- Al-Re compound Al$_{6}$Re in Cmcm, orientation-averaged, single crystal, diffuse surface scattering (p = 0): r²SCAN + spin-orbit coupling + a Boltzmann size-effect model (remark: not checked against measurements; its bulk resistivity comes from a calculation that missed its lab check) square-wire resistivity at 295 K (5 nm wide) 124 μΩ cm, square-wire resistivity at 295 K (10 nm wide) 89.5 μΩ cm, square-wire resistivity at 295 K (20 nm wide) 72.4 μΩ cm, square-wire resistivity at 295 K (50 nm wide) 62.7 μΩ cm
- B2 MgAu, monocrystalline with (110) top facet, current flow in the plane of that facet and normal to [001], zero surface specularity: r²SCAN + a Boltzmann size-effect model (remark: not checked against measurements; its bulk resistivity comes from a calculation that missed its lab check) square-wire resistivity at 295 K (5 nm wide) 25.9 μΩ cm, square-wire resistivity at 295 K (10 nm wide) 15.5 μΩ cm, square-wire resistivity at 295 K (20 nm wide) 10.3 μΩ cm
- AlB2-type NbB2 in P6/mmm, (10-10) top surface, current along [-12-10], single crystal with fully diffuse surfaces: r²SCAN + a Boltzmann size-effect model (remark: not checked against measurements; its bulk resistivity comes from a calculation that missed its lab check) square-wire resistivity at 295 K (5 nm wide) 21.8 μΩ cm, square-wire resistivity at 295 K (10 nm wide) 15.7 μΩ cm, square-wire resistivity at 295 K (20 nm wide) 12.6 μΩ cm
- Ca-Mg-Pt compound Ca$_{2}$MgPt$_{2}$ in Immm, single-crystalline, (101) top surface, I ∥ [11-1], specularity parameter p = 0 at all surfaces: r²SCAN + a Boltzmann size-effect model (remark: not checked against measurements; its bulk resistivity comes from a calculation that missed its lab check) square-wire resistivity at 295 K (5 nm wide) 49.0 μΩ cm, square-wire resistivity at 295 K (10 nm wide) 29.9 μΩ cm, square-wire resistivity at 295 K (20 nm wide) 20.1 μΩ cm
- LuGe2 in Cmcm, averaged over orientations, single crystal with fully diffuse surfaces: r²SCAN + spin-orbit coupling + a Boltzmann size-effect model (remark: not checked against measurements; its bulk resistivity comes from a calculation that missed its lab check) square-wire resistivity at 295 K (5 nm wide) 59.7 μΩ cm, square-wire resistivity at 295 K (10 nm wide) 43.7 μΩ cm, square-wire resistivity at 295 K (20 nm wide) 35.8 μΩ cm, square-wire resistivity at 295 K (50 nm wide) 31.5 μΩ cm
- Li2AuGa in F-43m, (110) top surface, current along [1-10], single crystal with fully diffuse surfaces: r²SCAN + a Boltzmann size-effect model (remark: not checked against measurements; its bulk resistivity comes from a calculation that missed its lab check) square-wire resistivity at 295 K (5 nm wide) 26.3 μΩ cm, square-wire resistivity at 295 K (10 nm wide) 17.1 μΩ cm, square-wire resistivity at 295 K (20 nm wide) 12.6 μΩ cm
- calcium nickel silicide CaNi$_{2}$Si$_{2}$ in I4/mmm, single-crystalline, (101) top surface, I ∥ [010], specularity parameter p = 0 at all surfaces: r²SCAN + a Boltzmann size-effect model (remark: not checked against measurements; its bulk resistivity comes from a calculation that missed its lab check) square-wire resistivity at 295 K (5 nm wide) 30.2 μΩ cm, square-wire resistivity at 295 K (10 nm wide) 21.9 μΩ cm, square-wire resistivity at 295 K (20 nm wide) 17.7 μΩ cm
- AuCu3-type LuGa$_{3}$, monocrystalline with (110) top facet, current flow in the plane of that facet and normal to [001], zero surface specularity: r²SCAN + a Boltzmann size-effect model (remark: not checked against measurements; its bulk resistivity comes from a calculation that missed its lab check) square-wire resistivity at 295 K (5 nm wide) 28.6 μΩ cm, square-wire resistivity at 295 K (10 nm wide) 20.7 μΩ cm, square-wire resistivity at 295 K (20 nm wide) 16.6 μΩ cm
- L12 Cu$_{3}$Au in Pm-3m, single-crystalline, (001) top surface, I ∥ [100], specularity parameter p = 0 at all surfaces: r²SCAN + a Boltzmann size-effect model (remark: not checked against measurements; its bulk resistivity comes from a calculation that missed its lab check) square-wire resistivity at 295 K (5 nm wide) 20.0 μΩ cm, square-wire resistivity at 295 K (10 nm wide) 11.6 μΩ cm, square-wire resistivity at 295 K (20 nm wide) 7.31 μΩ cm
- Cu$_{2}$Cd Laves phase in P6$_{3}$/mmc, orientation-averaged, single crystal, diffuse surface scattering (p = 0): PBEsol + a Boltzmann size-effect model (remark: not checked against measurements; its bulk resistivity comes from a calculation that missed its lab check) square-wire resistivity at 295 K (5 nm wide) 25.6 μΩ cm, square-wire resistivity at 295 K (10 nm wide) 16.2 μΩ cm, square-wire resistivity at 295 K (20 nm wide) 11.4 μΩ cm, square-wire resistivity at 295 K (50 nm wide) 8.53 μΩ cm
- Ni-Sn compound Ni$_{3}$Sn in P6$_{3}$/mmc, orientation-averaged, single crystal, diffuse surface scattering (p = 0): RPBE + a Boltzmann size-effect model (remark: not checked against measurements; its bulk resistivity comes from a calculation that missed its lab check) square-wire resistivity at 295 K (5 nm wide) 51.1 μΩ cm, square-wire resistivity at 295 K (10 nm wide) 33.3 μΩ cm, square-wire resistivity at 295 K (20 nm wide) 24.3 μΩ cm, square-wire resistivity at 295 K (50 nm wide) 18.9 μΩ cm
- CsCl-type LiAg in Pm-3m, averaged over orientations, single crystal with fully diffuse surfaces: PBEsol + a Boltzmann size-effect model (remark: not checked against measurements; its bulk resistivity comes from a calculation that missed its lab check) square-wire resistivity at 295 K (5 nm wide) 26.4 μΩ cm, square-wire resistivity at 295 K (10 nm wide) 16.8 μΩ cm, square-wire resistivity at 295 K (20 nm wide) 11.9 μΩ cm, square-wire resistivity at 295 K (50 nm wide) 8.92 μΩ cm
- L12 MgAg3 in Pm-3m, (110) top surface, current along [001], single crystal with fully diffuse surfaces: r²SCAN + a Boltzmann size-effect model (remark: not checked against measurements; its bulk resistivity comes from a calculation that missed its lab check) square-wire resistivity at 295 K (5 nm wide) 20.0 μΩ cm, square-wire resistivity at 295 K (10 nm wide) 11.5 μΩ cm, square-wire resistivity at 295 K (20 nm wide) 7.17 μΩ cm
- half-Heusler MgAuSn in F-43m, (111) top surface, current in that plane and perpendicular to [10-1], single crystal with fully diffuse surfaces: r²SCAN + a Boltzmann size-effect model (remark: not checked against measurements; its bulk resistivity comes from a calculation that missed its lab check) square-wire resistivity at 295 K (5 nm wide) 30.7 μΩ cm, square-wire resistivity at 295 K (10 nm wide) 18.9 μΩ cm, square-wire resistivity at 295 K (20 nm wide) 12.9 μΩ cm
- Ag in Fm-3m, monocrystalline with (110) top facet, current flow in the plane of that facet and normal to [1-10], zero surface specularity: r²SCAN + a Boltzmann size-effect model (remark: not checked against measurements) square-wire resistivity at 295 K (5 nm wide) 20.6 μΩ cm, square-wire resistivity at 295 K (10 nm wide) 11.1 μΩ cm, square-wire resistivity at 295 K (20 nm wide) 6.35 μΩ cm
- D022-TiGa$_{3}$, monocrystalline with (111) top facet, current flow in the plane of that facet and normal to [1-10], zero surface specularity: r²SCAN + a Boltzmann size-effect model (remark: not checked against measurements; its bulk resistivity comes from a calculation that missed its lab check) square-wire resistivity at 295 K (5 nm wide) 39.9 μΩ cm, square-wire resistivity at 295 K (10 nm wide) 26.2 μΩ cm, square-wire resistivity at 295 K (20 nm wide) 19.2 μΩ cm